Simulation summary

At the r2SCAN level, Ti₄CoNi (P4/mcc) shows a titanium 3d occupation number per atom of 2.9, a centroid of the occupied Ti 3d PDOS (EF = 0) of -1.49 eV, a cobalt 3d occupation number per atom of 7.9, a centroid of the occupied Co 3d PDOS (EF = 0) of -2.31 eV, a nickel 3d occupation number per atom of 8.8 and a centroid of the occupied Ni 3d PDOS (EF = 0) of -2.66 eV.
At the r2SCAN level, tetragonal double perovskite Sr2CdWO6 (I4/m) shows a cadmium 4d occupation number per atom of 9.9, a Cd 4d-band center vs. VBM (occupied states) of -6.25 eV, a tungsten 5d occupation number per atom of 3.0, a W 5d-band center vs. VBM (occupied states) of -4.17 eV, an oxygen 2p occupation number per atom of 5.1 and an O 2p-band center vs. VBM (occupied states) of -2.11 eV.
At the r2SCAN level, FeCoRh₆ (P4/mmm) shows an iron 3d occupation number per atom of 6.4, a centroid of the occupied Fe 3d PDOS (EF = 0) of -3.54 eV, a cobalt 3d occupation number per atom of 7.5, a centroid of the occupied Co 3d PDOS (EF = 0) of -3.12 eV, a rhodium 4d occupation number per atom of 8.2 and a centroid of the occupied Rh 4d PDOS (EF = 0) of -2.88 eV.
At the r2SCAN level, Ba₇Au₄P (Cm) shows a barium 5p occupation number per atom of 6.0, a centroid of the occupied Ba 5p PDOS (EF = 0) of -14.38 eV, a gold 5d occupation number per atom of 9.9, a centroid of the occupied Au 5d PDOS (EF = 0) of -4.69 eV, a phosphorus 3p occupation number per atom of 5.0 and a centroid of the occupied P 3p PDOS (EF = 0) of -1.89 eV.